Computed values

gas-phase reaction GaCl2(O2CH) → GaHCl2 + CO2
functional: PBE0-D3(BJ)
remark: not checked against measurements
one-step enthalpic barrier at 298 K: 150.8 kJ/mol
entropy of activation at 298 K and 1 bar (one step): 6 J/(mol K)

aqueous cleavage of the Si-O bond of SiF3-OPO(OH)2 (a cluster model of phosphosilicate glass) by F⁻, 1 M etchant, 3 more waters treated explicitly, associative channel
functional: ωB97M-V/SMD//B3LYP-D4
remark: this method missed its lab check
ΔG_RC relative to isolated reactants (T = 25 °C): -27.8 kJ/mol
Gibbs free energy of the first intermediate (adduct) relative to the separated reactants at 25 °C: -46.8 kJ/mol
G(TS2) − G(separated reactants) for H transfer at 25 °C: -30.9 kJ/mol
free energy of intermediate 2 (an adduct) with respect to the isolated reactants at 25 °C: -54.4 kJ/mol
Gibbs free energy of TS3 (Si–F bond formation with H transfer) relative to the separated reactants at 25 °C: -41.6 kJ/mol
Int3 adduct free energy vs. free reactants (25 °C): -72.1 kJ/mol